{"compound": "Si₂O≡Si• defect at the SiO2/Si0.75Ge0.25(001) interface, Si0.75Ge0.25 pseudomorphic to Si", "system": "0.7 Å into the Si0.75Ge0.25 from interface 2, total charge 0, reaction: Si• + HF → Si-F + H", "method": "LC-ωPBE + transition-state theory with a kT/h prefactor", "remark": "one path at one site in one model; the released atom ends up bonded, not free; not checked against measurements", "log10(kf/s⁻¹) with zero-point energy correction at 125 °C": -0.3, "log10(kf/s⁻¹) with zero-point energy correction at 400 °C": 5.3, "log10 of the backward rate constant in s⁻¹, including ZPE correction, at 125 °C": -10.4, "log10 of the backward rate constant in s⁻¹, including ZPE correction, at 400 °C": -0.7}
{"compound": "AlH(CH3)2Cl adsorbed on the (100) facet of RuAl with Al as the terminating layer", "method": "rev-vdW-DF2", "shortest Al-Al bond length at the adsorbate/surface interface [Å]": 2.62, "shortest interfacial Al–Ru bond, adsorbate Al to surface Ru [Å]": 2.70, "shortest interfacial C–Al bond, adsorbate C to surface Al [Å]": 2.51, "shortest interfacial Cl–Al bond, adsorbate Cl to surface Al [Å]": 2.28, "shortest interfacial H–Al bond, adsorbate H to surface Al [Å]": 1.70, "length of the longest Al-C bond within the adsorbed species [Å]": 2.06}
{"compound": "a-Al2O3 on a-InGaZn4O7", "system": "Al atom (bonded to 5 O at 1.77 to 1.96 Å; 1.8 Å into the amorphous Al2O3 from the interface) in a stack", "method": "HSE06 ΔSCF", "remark": "atoms' shifts narrowly missed their lab check; one small model of the interface; the frozen core made Al's shifts 12% off in test molecules", "Al 2p XPS peak shift towards higher binding energy from the average position inside the amorphous Al2O3 [eV]": -0.01}
{"compound": "H-covered Ge(110)", "system": "reaction SiHCl3(g) + H* → SiHCl2* + HCl(g) (exchange with a surface group; the two bonds swap partners) at a surface Ge atom, 1.36 nm² cell", "method": "HSE06-D3(BJ)//r²SCAN+rVV10", "remark": "not checked against measurements", "activation barrier from the adsorbed state [eV]": 2.18, "energy of the transition state above the separated reactants [eV]": 1.79, "barrier for the back reaction of the adsorbed products [eV]": 1.65, "ΔE‡_overall, largest rise from any state to a subsequent one, desorption step included [eV]": 2.18}
{"compound": "gaseous Cu(acac)", "system": "name: (acetylacetonato)copper", "method": "binary-encounter-Bethe (BEB) theory on Hartree-Fock orbitals with an ωB97M-V threshold", "remark": "not checked against measurements; its ionization threshold is unsure; Hartree-Fock's electronic state may differ from DFT's", "total cross section for ionization by electron impact at 70 eV [Å²]": 15.8, "total cross section for ionization by electron impact at 100 eV [Å²]": 16.2, "total cross section for ionization by electron impact at 200 eV [Å²]": 14.2, "total cross section for ionization by electron impact at 500 eV [Å²]": 9.14, "total cross section for ionization by electron impact at 1000 eV [Å²]": 5.79}
{"compound": "[BaF(H2O)7]+ (solvent: water)", "system": "distorted dodecahedral, singlet", "method": "B3LYP-D4/C-PCM with no outer waters", "maximum harmonic frequency ω_max [cm-1]": 3848}
{"compound": "O2/c-TaN(100), clean surface, distorted", "system": "not dissociated, surface concentration 0.65E14 cm-2", "method": "RPBE", "remark": "the thin slab distorts; the surface is metastable, as it has a lower form; at best metastable, as a reacted form is lower in r2SCAN+rVV10", "closest bonding distance of adsorbate O to surface Ta [Å]": 2.00}
{"compound": "breaking of the Si–O bond in the SiO2 model compound Si(OSiH3)F2-OSiH3 by ethanoic acid under aqueous conditions", "system": "extra explicit waters: 3, etchant: 1 M, mechanism: associative", "method": "ωB97M-V/SMD//B3LYP-D4", "remark": "this method missed its lab check", "Gibbs energy change ΔG for forming the prereaction complex from the separated reactants at 25 °C [kJ mol⁻¹]": 26.9, "Gibbs free energy change for forming the intermediate adduct from the separated reactants at 25 °C [kJ mol⁻¹]": 49.2, "G_rel of the second TS (Si–O bond rupture with 2 H transfers, 25 °C, isolated reactants = 0) [kJ mol⁻¹]": 77.1, "Gibbs free energy change from the separated reactants to the product complex at 25 °C [kJ mol⁻¹]": 65.2}
{"compound": "LaPt", "space_group": "Cmcm", "method": "r²SCAN + SOC", "remark": "not checked against measurements", "G/A (ballistic) across (001) [×10¹⁵ S/m²]": 0.713, "G/A (ballistic) across (100) [×10¹⁵ S/m²]": 0.582, "G/A (ballistic) across (010) [×10¹⁵ S/m²]": 0.450, "G/A (ballistic) across (110) [×10¹⁵ S/m²]": 0.585, "G/A (ballistic) across (101) [×10¹⁵ S/m²]": 0.694, "G/A (ballistic) across (011) [×10¹⁵ S/m²]": 0.677}
{"compound": "amorphous SiO2 surface bearing 4.1 OH groups per nm²", "system": "reaction O-H* + SiHMe(OEt)2 → O-SiHMe(OEt)* + EtOH (first ligand exchange), surface supercell of 1.45 nm²", "method": "transition-state theory on r²SCAN+rVV10", "remark": "this method missed its lab check on barriers; one patch of a glass that a learned potential made", "log10(k/s⁻¹) from the adsorbed state at 100 °C": -2.2, "log10(k/s⁻¹) from the adsorbed state at 200 °C": 0.9, "log10(k/s⁻¹) from the adsorbed state at 300 °C": 3.0, "log10(k/s⁻¹) from the adsorbed state at 400 °C": 4.4}
{"compound": "silicon", "system": "C_Si–Te_Si pair, charge state 0, C_3v symmetry", "method": "RPBE at r²SCAN's lattice", "⟨d(C–Si)⟩ (defect C, 3 neighbors, 64-site cell, 1 k-point) [Å]": 1.891}
{"compound": "AlHCl2_ads on cobalt (0001)", "method": "rev-vdW-DF2", "remark": "this method missed its lab check on binding energies; a bond is so stretched that an adsorbate may be little more than its pieces; some starts fell apart, so it may be short-lived", "harmonic Gibbs free energy of adsorption at 10 Pa and 200 °C [eV]": -0.58, "harmonic Gibbs free energy of adsorption at 10 Pa and 300 °C [eV]": -0.33, "harmonic Gibbs free energy of adsorption at 10 Pa and 400 °C [eV]": -0.09}
{"compound": "MoNBr3 on β-Mo2N(001) with both Mo and N atoms in the terminating layer", "method": "rev-vdW-DF2", "shortest Mo-Mo bond length at the adsorbate/surface interface [Å]": 2.77, "shortest interfacial Br–Mo bond, adsorbate Br to surface Mo [Å]": 2.61, "shortest interfacial N–Mo bond, adsorbate N to surface Mo [Å]": 2.02, "length of the longest Mo-Br bond within the adsorbed species [Å]": 2.82, "Mo–N bond length in the adsorbate [Å]": 1.74}
{"compound": "hafnium incorporated at one Si lattice site 1.5 Å beneath the CoSi2(111) surface (Si-terminated)", "method": "rev-vdW-DF2", "remark": "this method missed its lab check on pure metals; the thin clean slab is slightly more stable with its upper planes slid", "E_f(Hf_Si) with respect to solid Hf and Si [eV]": 0.29, "seg. energy (ref. like site at depth 6.1 Å, negative favors this site) [eV]": -0.07}
{"compound": "ordered Hf0.5Zr0.5O2", "space_group": "Pc", "system": "Fe_Hf defect, polar orthorhombic phase, Hf and Zr in alternate (001) planes, charge +2, spin 2, about C1 symmetry, nucleus: Hf with 7 O at 2.10 to 2.23 Å, 3.7 Å from the atom with the most spin", "method": "r²SCAN on HSE06 geometries", "remark": "hardly checked against measurements for such a metal; a lower, rearranged state exists; the ground state is unsure; the isotropic part lacks core polarization", "¹⁷⁷Hf isotropic hyperfine parameter a_iso [MHz]": -3.23, "axial hyperfine constant b of hafnium-177 with A∥ = a + 2b [MHz]": -0.07}
{"compound": "amorphous InGaZnO4", "system": "Ga atom (bonded to 4 O; 2.50 Å from the defect) at an O vacancy holding one H (charge -1; as H on metal; the missing O was bonded to 1 In, 1 Ga and 1 Zn; nearest metals Zn at 2.0 Å, In at 2.1 Å, Ga at 2.2 Å, Ga at 2.6 Å and Ga at 2.9 Å)", "method": "DFT (r2SCAN)", "remark": "not checked against measurements; a learned potential made the glass; it may ionize in a larger cell; metals trap two of the electrons, and in HSE06 such forms are almost never as stable as charge +1; without the cell's charged background, about 0.2 eV higher per unit of positive charge; with the core hole its sign may differ", "initial-state Ga 1s core-level shift (CLS) from the mean Ga binding energy in the defect-free film [eV]": -0.24, "initial-state ΔBE(Ga 1s) vs. the same atom without the defect [eV]": -0.20}